Computed values

## RbHI<sub>2</sub> (space group #140), at the lattice parameters of CsHI<sub>2</sub>
PBEsol results
lowest optical phonon at the zone centre (negative if imaginary): 21.45 cm⁻¹
mean electronic relative permittivity: 3.231
long-wavelength refractive index (mean over directions): 1.797
birefringence (extraordinary less ordinary index): -0.267

## In<sub>2</sub>BNP<sub>2</sub> (space group #8), uniaxial ε_[001] = -2.25%, ε<sub>⊥</sub> = 0
PBEsol results
lowest optical phonon at the zone centre (negative if imaginary): 62.53 cm⁻¹

## CsKNaLuF<sub>6</sub> (space group #82)
PBEsol results
mean electronic relative permittivity: 2.223
long-wavelength refractive index (mean over directions): 1.491
birefringence (extraordinary less ordinary index): 0.004

## ZnInGaS<sub>4</sub> (space group #82)
PBEsol results
elastic constant C13: 30.53 GPa
elastic constant C33: 60.42 GPa
elastic constant C44: 33.42 GPa
Poisson's ratio (Hill average): 0.255
longitudinal speed of sound in a polycrystal: 4.317 km/s
transverse speed of sound in a polycrystal: 2.476 km/s

## ordered Rb0.5K1.5TlI3 (space group C2, #5)
r2SCAN results
mean electronic relative permittivity: 3.396
long-wavelength refractive index (mean over directions): 1.843

## SnZrCl<sub>6</sub> (space group #148), uniaxial strain ε = +1.6% along [0001]
r2SCAN results
volume: 28.2 Å³/atom

## BaSr<sub>2</sub>La (space group #123)
r2SCAN results
elastic Debye temperature: 126.0 K

## Ga2AlBP4 (space group R3m), -2.25% biaxial strain in the (11-20) plane, other dimensions held
HSE12s results
calculated smallest direct gap: 1.618 eV

## NbRhNi (space group #194)
r2SCAN results
energy of formation: -0.38 eV/atom

## HgSc2Se2Te2 (space group C2), biaxially strained by +3% in the (001) plane, cell otherwise fixed
r2SCAN0 results
calculated smallest direct gap: 2.902 eV

## ScSnTe (space group #129), at p = 4 GPa
PET-OMat-S (machine-learned potential) results
remark: without LO-TO splitting
top optical phonon: 217 cm-1

## TiGeO4 (space group Pmc21)
PBEsol results
shear modulus (Hill average): 26.30 GPa
Young's modulus (Hill average): 56.14 GPa
Poisson's ratio (Hill average): 0.067
longitudinal speed of sound in a polycrystal: 3.841 km/s
transverse speed of sound in a polycrystal: 2.616 km/s

## ScZrTaO<sub>6</sub> (space group #102), +2.4% (001) biaxial strain, out-of-plane dimension fixed
r2SCAN results
remark: without LO-TO splitting
top optical phonon: 782 cm-1

## Ta<sub>5</sub>Ti<sub>3</sub>C<sub>4</sub> (space group #8)
PBEsol results
density of states within about 0.4 eV of the Fermi level: 0.639 states/eV per atom
highest zone-centre vibration of the computed cell: 722.6 cm⁻¹

## LaNiSi2 (space group R3m)
SevenNet-0 (machine-learned potential) results
volume: 18.6 Å³/atom

## MgSc<sub>3</sub>Ag<sub>2</sub> (space group #123)
LDA+SOC results
density of states within about 0.2 eV of the Fermi level: 1.076 states/eV per atom

## BaMgC<sub>2</sub>O<sub>6</sub> (space group #148)
r2SCAN results
remark: doubtful
hole mass (harmonic mean over directions): 2.784 m_e

## YScIn<sub>2</sub>N<sub>4</sub> (space group #12), -2.4% biaxial strain parallel to (001)
r2SCAN results
calculated smallest direct gap: 2.400 eV

## K3SbTe3 (space group R3m)
evGW0@PBEsol results
calculated band gap: 1.97 eV

## Ti<sub>4</sub>Co<sub>2</sub>Al<sub>3</sub>Ga<sub>3</sub> (space group #139)
BLYP results
energy of formation: -0.37 eV/atom

## Zr<sub>6</sub>NiIn<sub>2</sub> (space group #189)
HSE06 results
lowest optical phonon at the zone centre (negative if imaginary): 77.99 cm⁻¹

## SnGe5 (space group Imm2), +4.5% biaxial strain in the (010) plane
PBEsol results
remark: without LO-TO splitting
top optical phonon: 254 cm-1

## Cd<sub>4</sub>MgZnSe<sub>5</sub>Te (space group #8), -3% biaxial strain parallel to (001)
PBEsol results
lowest optical phonon at the zone centre (negative if imaginary): 28.61 cm⁻¹

## Ta<sub>2</sub>W<sub>2</sub>Se<sub>6</sub>TeS (space group #8)
r2SCAN+rVV10 results
remark: doubtful: it includes the strain energy of another functional's geometry
energy of mixing from TaWSe3Te and TaWSe3S in the Pm structure: -0.071 meV/atom

## In3WTe2 (space group I4/mmm)
PBEsol results
remark: without LO-TO splitting
top optical phonon: 237 cm-1

## CdY<sub>2</sub>Ag (space group #123), +1.2% biaxial strain parallel to (001)
HSE06 results
lowest optical phonon at the zone centre (negative if imaginary): 70.44 cm⁻¹

## GaAlSe2 (space group Pnma)
PBEsol results
transverse speed of sound in a polycrystal: 2.188 km/s
elastic Debye temperature: 253.3 K

## CaLaAsS (space group R3m)
PBEsol results
remark: without LO-TO splitting
top optical phonon: 217 cm-1

## Mg<sub>2</sub>Cd<sub>3</sub>S<sub>3</sub>Te<sub>2</sub> (space group #160)
r2SCAN results
mean electron mass: 0.19 m_e

## La5Ta2O12 (space group C2/m)
r2SCAN results
lattice constant a: 13.01 Å
lattice constant b: 6.097 Å
lattice constant c: 7.835 Å
density: 6.989 g/cm³
mean distance to the nearest neighbour: 2.203 Å
β of the conventional cell: 107.3 °

## PbTe2 (space group Pa-3)
r2SCAN results
remark: without LO-TO splitting
top optical phonon: 182 cm-1

## CuGeBiTe (space group R3m)
LDA results
lowest optical phonon at the zone centre (negative if imaginary): 35.73 cm⁻¹